{"compound": "Ca₃Pd₂P₄", "space_group": "C2/m", "system": "(001) surface, P-terminated, with Ca beneath", "method": "DFT-r2SCAN", "mean in-plane tensile surface stress [N/m]": 0.0}
{"compound": "V₅S₄", "space_group": "I4/m", "system": "(100) surface, S-terminated, with V beneath", "method": "DFT-r2SCAN", "mean in-plane tensile surface stress [N/m]": -1.2}
{"compound": "CuMnVO₄", "space_group": "Cmcm", "system": "(100) surface, terminated by half a plane of O, with CuMnVO₂, 2 O and CuMnVO₂ beneath", "method": "r²SCAN+U", "mean in-plane tensile surface stress [N/m]": 0.6}
{"compound": "Rb₂SbBr₆", "space_group": "Fm3̄m", "system": "(331) surface, terminated by 2 Br (out of RbBr₃), with RbBr (out of RbBr₃) and Sb beneath", "method": "r²SCAN+rVV10", "mean in-plane tensile surface stress [N/m]": 0.0}